DFT results

Pd2GeSi (No. 51)
functional: LDA
computed energy gap: 0.0 eV

Y4PtAl3 (No. 25), biaxial ε∥ = -4.5%, (010) plane
functional: HSE
computed energy gap: 0.0 eV

Mn3Sn2 (No. 62), applied [100]–[010] shear of +1.8%
functional: HSE
computed energy gap: 0.0 eV

HfZr3O8 (No. 89)
functional: DD-PBE0+SOC
computed energy gap: 5.7 eV

zinc telluride (No. 181)
functional: WC
computed energy gap: 0.3 eV
measured: ZnTe (F-43m): band gap = 2.26 eV (bulk)

Bi2Te3-type indium(III) telluride
functional: HSE06+D3(BJ)
computed energy gap: 0.0 eV
measured: In2Te3 (high-temperature, sphalerite, F-43m): band gap = 1.04 eV (298 K)

Pt5SSe8Te (No. 156), biaxial ε∥ = +1%, (0001) plane
functional: HSE06+D3(BJ)
computed energy gap: 0.0 eV

PuOI (P4/nmm)
functional: rVV10
remark: doubtful
computed energy gap: 0.0 eV

Ta4Fe5Ge (P4/mmm), on the lattice of V4Fe5Ge
functional: LDA
computed energy gap: 0.0 eV

SrCuTeO6 (No. 163)
functional: MGGAC
computed energy gap: 0.0 eV

C15 uranium dialuminide, +2.4% [001] uniaxial strain
functional: WC
computed energy gap: 0.0 eV
measured: unstrained UAl2 (Fd-3m): band gap = 0 eV (a metal, no gap)

BaCuSn3 (No. 107)
functional: MS1
computed energy gap: 0.0 eV

AgNi8CuSn2 (P3m1)
functional: vdW-DF-cx
computed energy gap: 0.0 eV

In6IrTeSe (No. 190), using the Sc6IrTeSe cell parameters
functional: r²SCAN
computed energy gap: 0.0 eV

Cu4Cd3PbBi4 (No. 215)
functional: HSE
computed energy gap: 0.0 eV

Au2In2Sb (No. 156)
functional: HLE17
computed energy gap: 0.0 eV